DFT results

formula; space group; case; theory; result
C4H12Br4CuN2; C2/c; at 6 GPa; r2SCAN+D4; net moment 0.0 μB/atom
monoclinic Ga2Al3P5; Cm; under uniaxial strain of -0.75% in the [100] direction; MACE-MPA-0+D3(BJ) (machine-learned potential); "energy relative to the unstrained cell 0.489 meV/atom; uniaxial stress, positive in tension -1.034 GPa"